Simulation summary

According to DFT-PBEsol, hexagonal potassium bismuthide in P6_3/mmc, No. 194 has a theoretical gap between the highest occupied and lowest unoccupied levels of 0.083 eV. At the r2SCAN+D3(BJ)-ATM level, Ti2BrI5 in Amm2 (remark: doubtful: the cell's symmetry or starting geometry may have kept it from a lower structure) shows a theoretical gap between the highest occupied and lowest unoccupied levels of 0.166 eV.